Formula; Symmetry; Theory; Remark; Result
Ga3HfBr7; Cm; r2SCAN+rVV10; -; electron effective mass 2.00 m_e
rhombohedral BaNi(CO3)2; R-3m; r2SCAN+U; -; "electron density of states mass 7.4 m_e; effective density of conduction states at 300 K 5e+20 per cm³; distance to the next conduction band of its spin 0.26 eV; hole mass 2.0 m_e; hole density of states mass 2.4 m_e; effective density of valence states at 300 K 9.4e+19 per cm³"
tetragonal PdCu3Al4; P4/mmm; DFT-r2SCAN; -; "field gradient Vzz (Pd) 1.36 ×10²¹ V/m²; field gradient's asymmetry (Pd) 0.00; quadrupole coupling size (Pd) 21.8 MHz; highest NQR line (Pd) 6.53 MHz"
rhombohedral Mg2Ni3Sn2; R3m; DFT-r2SCAN; metallic, and in good metals electrons carry most of the heat; "bulk over shear modulus 2.22; longitudinal sound speed 4.97 km/s; transverse sound speed 2.64 km/s; mean sound speed 2.95 km/s; Debye temperature 348 K; minimum lattice thermal conductivity 0.90 W/(m K)"
orthorhombic Sr5P4; Cmce; r2SCAN+rVV10; -; "gap slope with pressure -44.5 meV/GPa; calculated gap slope with log volume 2.10 eV; calculated least direct gap slope with log volume 1.22 eV; hydrostatic bulk modulus 47.3 GPa"
orthorhombic Ni2PdB; Cmcm; DFT-r2SCAN; -; volume 10.3 Å³/atom
Ca2SBr2; R-3m; r2SCAN+rVV10; -; "energy above hull 9 meV/atom; cohesive energy 4.46 eV/atom; density 3.22 g/cm³"
NiBiAs; P21/c; DFT-r2SCAN; -; "mean Bader basin volume (Ni) 12.9 Å³; mean Bader basin volume (Bi) 25.3 Å³; mean Bader basin volume (As) 21.2 Å³"